Simulation summary

Q: What does SevenNet-l3i5 (machine-learned potential) give for intermetallic NiRhAl3 (P3m1) (remark: without LO-TO splitting)?
A: The highest zone-center phonon is 344 cm-1.

Task: estimate the GGA-PBE result for PbSrHfSnO6 (Pmmm) (at 9 GPa).
Answer: computed smallest direct gap 3.574 eV

Task: estimate the PBE0 result for cesium lead tin bromide (Cs2PbSnBr6) (P4/mmm).
Answer: computed band gap 2.47 eV

Task: estimate the PBE+D3(BJ) result for VSnS3Se (P3m1).
Answer: magnetic moment 0.18 μB/atom